Within r2SCAN+rVV10, the reaction WF5* → WF4* + F* (further dissociation; following WF6 → WF5* + F*; the grafted W is bonded to one Pt of the surface) on adsorbate-free Pt(111) (1.07 nm² surface cell) (remark: its electronic state is in doubt) is found to have a Bader atomic charge Q(Pt) of the reacting atom in the transition-state structure of 0.30 e, a Bader atomic charge Q(W) of the reacting atom in the transition-state structure of 2.81 e and a Bader atomic charge Q(F) of the reacting atom in the transition-state structure of -0.58 e.